Calculated properties

We ran RPBE//rev-vdW-DF2 on Ru(CH2CHCH2)2(cod) adsorbed on Ru(0001) precovered with 7.5 NH per nm² (1.59 nm² cell, cod: 1,5-cyclooctadiene) (remark: the same calculation in rev-vdW-DF2 missed its lab check on clean surfaces; the layer has a lower arrangement that the search missed) and found that its ΔE_ads (negative for stable adsorption) is 0.48 eV.
We ran DFT-r2SCAN on vanadium diffusing by the vacancy mechanism in MoP (P6̄m2) (substitutional on the Mo site, paired with V_Mo) (remark: not checked against measurements; activation energies built on it missed their lab check) and found that its migration barrier within the (001) plane is 3.99 eV, its upper-bound activation energy for migration in three dimensions is 5.33 eV and its maximum saddle-point energy of the dopant-moving jumps, with the lowest dopant–vacancy pair as zero is 2.80 eV.
We ran DFT-PBEsol on the band of the Al-O stretch of OH bonded to Al (2 modes per cell) at the reacting site after the step O-H* + MoO2Cl2 → O-MoO2Cl* + HCl on AlN(101̄0) slab with a single H adsorbed on every top-layer N and a single OH on every top-layer Al (A_cell = 0.9 nm²) (remark: not checked against measurements; the product may have lower forms) and found that its infrared intensity I_⊥ (per cell, field perpendicular to the surface plane) is 50 km/mol.
We ran DFT-r2SCAN on the Hf-N pair (Hf_Al–N_O) in corundum (Al₂O₃) (ground-state structure at each charge state q) (remark: the supercell may bias an open shell's anisotropy; not checked against measurements) and found that its strain derivative of the defect formation energy, dE_f/dε, for biaxial tension in the (001) plane, q = +1, E_F at the VBM is -254 meV/%, its rate of change of the formation energy with uniaxial-stress tensile strain along [100], q = +1, Fermi energy at the valence band edge, lowest value over orientations is -105 meV/% and its max. dE_f/dε over orientations (uniaxial stress ∥ [100], tensile ε > 0, q = +1, E_F = E_VBM) is -82 meV/%.